Task: estimate the r2SCAN meta-GGA result for F-43m InP containing 6.1×10²⁰ cm⁻³ of Mn_In defects (3.12% of In sites) (neutral dopant superlattice, lattice fixed at the undoped r2SCAN+rVV10 value, -43m site, without SOC) (remark: not checked against measurements).
Answer: centroid of the minority-spin Mn d resonance in the conduction band, measured from the valence band maximum 2.06 eV, bottom of the minority-spin manganese d level in the conduction band above the valence band edge 1.82 eV, top of the minority-spin-channel Mn d band inside the conduction band, referenced to the VBM 2.83 eV, occupancy f of the Mn-d level in the CB (minority spin) 0.0 % and share on Mn of the minority-spin Mn d level in the conduction band 53 %